Crystal & Symmetry & Method & Theoretical Eg^dir [eV] & Theoretical Eg^SOC [eV] & Theoretical min. direct gap (incl. SOC) [eV] & measured \\
\hline
ZnTa₂O₆ (zinc tantalate) & Imm2 & HSE & 4.53 & 4.41 & 4.48 & ZnTa2O6 (Pbcn): band gap 4.36 eV \\